tetragonal Rb2N3I (space group P4/mbm), Br at the I position, 1 in 8
functional: hybrid DFT (HSE06)
calculated widest gap near the Fermi level: 5.141 eV
calculated gap between filled and empty levels: 5.141 eV

monoclinic Sn2ZrHfO8 (space group Pm)
functional: DFT (LDA)
calculated widest gap near the Fermi level: 2.881 eV
calculated gap between filled and empty levels: 2.881 eV